Computed values

[r2SCAN+rVV10] C7H6AgF3N2O2 [P-1]: band gap pressure coefficient = -51.0 meV/GPa, calculated bandgap volume deformation potential α_V = 1.01 eV, calculated derivative of the smallest direct gap with respect to ln V = 0.55 eV, bulk modulus (K) = 19.8 GPa
[r2SCAN+U] MgNiPdF6 [P42nm, no. 102]: band gap pressure coefficient = -3.7 meV/GPa, calculated bandgap volume deformation potential α_V = 0.40 eV, calculated derivative of the smallest direct gap with respect to ln V = 1.75 eV, relative change in magnetic moment per unit volumetric strain, (dM/M)/(dV/V) = 0.04, bulk modulus (K) = 110 GPa